First-principles data

[MACE-MPA-0 (machine-learned potential)] Nb2Pd3 [Immm]: average volume per atom = 16.1 Å^3/atom
[rVV10] germanium(II) selenide (GeSe) [R-3m], +1.2% shear strain between [1-100] and [11-20]: calculated Eg = 0.00 eV [observed: unstrained GeSe (Pnma): band gap 1.08 eV (indirect)]
[EAM (force field)] ω-elemental iron (remark: without LO-TO splitting): highest-frequency Γ mode without LO–TO splitting = 275 1/cm
[DFT-r2SCAN] FeNiAs [P-62m] (remark: not the ground state): magnetization M = 0.95 μ_B/atom
[DFT-PBEsol] Ag2CdZrS4 [I-42m], -1% biaxial strain in the (100) plane (remark: without LO-TO splitting): highest-frequency Γ mode without LO–TO splitting = 358 1/cm
[DFT (LDA)] MgZn2Hg2Te5 [Imm2]: calculated direct gap Eg,dir = 0.517 eV
[rSCAN] HfRuIrGa [F-43m], on the lattice of TiRuIrGa: density of states N(E) averaged over approximately EF ± 0.2 eV = 0.061 states/eV per atom
[DFT-r2SCAN] TaMo2N3 [R32]: density of states N(E) averaged over approximately EF ± 0.2 eV = 0.507 states/eV per atom, polarization-averaged intraband plasma energy = 5.784 eV, in-plane Drude plasma frequency = 5.516 eV, c-axis Drude plasma frequency = 6.287 eV, orientation-averaged ρλ product = 7.689 10⁻¹⁶ Ω m², ρλ figure of merit for basal-plane transport = 8.237 10⁻¹⁶ Ω m²
[DFT-HSE06] ZnCdHg2SeTe3 [Pmm2]: average volume per atom = 32.0 Å^3/atom
[DFT-r2SCAN] C40 tantalum digermanide, at 20 GPa (remark: without LO-TO splitting): highest-frequency Γ mode without LO–TO splitting = 289 1/cm
[DFT-r2SCAN] BAl2N3 [Cc], -1% biaxial strain in the (100) plane: average volume per atom = 8.6 Å^3/atom
[DFT-HSE06] YZnNiGe2 [F222]: average volume per atom = 16.8 Å^3/atom
[DFT-HSE06] calcium metaniobate (CaNb2O6) [C2/m], -0.5% biaxial strain in the (001) plane: calculated direct gap Eg,dir = 5.387 eV, elastic strain energy = 0.490 meV atom⁻¹, direction-averaged in-plane stress σip (positive for tension) = -1.141 GPa
[DFT-r2SCAN] LaScZn2 [P4/mmm]: lowest q = 0 optical phonon frequency ν_opt (minus sign if imaginary) = 88.26 1/cm
[DFT (LDA)] WRu2Si [P4/mmm]: average volume per atom = 13.2 Å^3/atom
[DFT-PBEsol] Mg4PdIn [I422]: bulk modulus B = 58 GPa